Computed values

* β-W: GGA-PBEsol (remark: doubtful) density of states within about 0.2 eV of the Fermi level 0.360 states/eV per atom
* rock-salt HfC (Fm-3m): GGA-PBEsol volume 12.3 Å³ per atom